Calculated properties

trigonal magnesium antimonate (space group P-31m) / HSE06 hybrid DFT / mean electron mass 0.33 electron masses
rhombohedral Sr2TeI2 (space group R-3m) / r2SCAN+D3(BJ) / mean electron mass 0.63 electron masses
Na2NiO2 (space group Immm), -1.5% biaxial strain in the (100) plane, other dimensions held / mBJ / mean electron mass 2.08 electron masses
cubic lead metasilicate (space group Pm-3m) / GAM / mean electron mass 0.27 electron masses
monoclinic C14H8Se2 (space group P2_1/c) / HSE06+D3(BJ) / mean electron mass 2.00 electron masses
tetragonal ordered CdSe0.2Te0.8 (space group I-4m2) / DFT (PBEsol) / mean electron mass 0.05 electron masses
monoclinic C21H12OTe2 (space group P2/c) / r2SCAN+D3(BJ) / mean electron mass 2.02 electron masses
orthorhombic antiperovskite Sr3SiO, shear strain of +4.5% between the [010] and [001] directions / r2SCAN meta-GGA / mean electron mass 0.19 electron masses
Na2Ta2Se3S (space group P3m1) / DFT-LDA / mean electron mass 0.45 electron masses
monoclinic PbSbSe2I (space group C2/m), external pressure of 1.5 GPa / DFT (PBEsol) / mean electron mass 0.22 electron masses
monoclinic GaBiTa2O8 (space group Cm) / TASK (remark: doubtful) / mean electron mass 3.67 electron masses
hexagonal Li2NbVS4 (space group P-6m2) / TASK (remark: doubtful: the result may have an error that comes from the set-up or the analysis) / mean electron mass 0.81 electron masses
tetragonal hafnium silicate (space group I4_1/amd), uniaxial strain ∥ [110]: +1.5%, transverse dimensions constant / r2SCAN meta-GGA (remark: doubtful) / mean electron mass 2.57 electron masses
tetragonal VNbO5 (space group P4/nmm), uniaxial strain ∥ [100]: +1.5%, transverse dimensions constant / r2SCAN+D3(BJ) (remark: doubtful) / mean electron mass 1.53 electron masses
chalcopyrite zinc germanium phosphide (space group I-42d), under biaxial strain of -1.5% in the (110) plane / vdW-DF2 / mean electron mass 0.05 electron masses
monoclinic C10H8I2N2Pt (space group C2/c), external pressure of 4 GPa / r2SCAN meta-GGA (remark: doubtful) / mean electron mass 2.49 electron masses
orthorhombic SnZrO3 (space group Amm2) / AM05 / mean electron mass 0.37 electron masses
SnZn4S3Se2 (space group Imm2) / vdW-DF2 / mean electron mass 0.55 electron masses
tetragonal Cs2Ca2PAs (space group P4mm) / DFT-LDA / mean electron mass 0.22 electron masses
YInTi2O7 (space group Imma) / DFT (PBEsol) / mean electron mass 0.39 electron masses
rhombohedral Cd2InSbO6 (space group R3) / r2SCAN meta-GGA / mean electron mass 0.19 electron masses
orthorhombic AlGaS2Se (space group Cmc2_1), (010) in-plane biaxial strain of +1.6%, no out-of-plane cell relaxation / HSE06+D3 / mean electron mass 0.43 electron masses
trigonal silicon carbide (space group P3m1), under biaxial strain of -2% in the (11-20) plane / DFT-LDA / mean electron mass 0.35 electron masses [experimental value: unstrained SiC (phase not stated): electron mass 0.6 m_e (mean value)]
trigonal TlNiAlF6 (space group P312), (0001) in-plane biaxial strain of +3.6%, no out-of-plane cell relaxation / HSE06 hybrid DFT / mean electron mass 4.70 electron masses
orthorhombic Cs2SeS2 (space group Cmc2_1) / DFT (PBEsol) / mean electron mass 0.57 electron masses
rhombohedral Pb3Cd2S5 (space group R3m) / EV93 / mean electron mass 0.31 electron masses
tetragonal Zn2HgS2Te (space group I-4m2), external pressure of 3 GPa / AM05 / mean electron mass 0.09 electron masses
monoclinic Cu4Al2InBS8 (space group C2), under biaxial strain of -1% in the (001) plane / TM / mean electron mass 0.26 electron masses
NaAg2AlCl6 (space group Fm-3m) / MS-B86bl / mean electron mass 0.44 electron masses
cubic cesium fluoride (space group Fm-3m), same cell size and shape as TlF / DFT (PBEsol) / mean electron mass 0.50 electron masses
orthorhombic Mg2Pb3Se3S2 (space group Imm2), [100] axis strained uniaxially by +0.75% / DFT (PBEsol) / mean electron mass 0.23 electron masses
rhombohedral NbSeSH (space group R3m), uniaxial strain ∥ [11-20]: -4.5%, transverse dimensions constant / r2SCAN+D3(BJ) (remark: doubtful) / mean electron mass 0.62 electron masses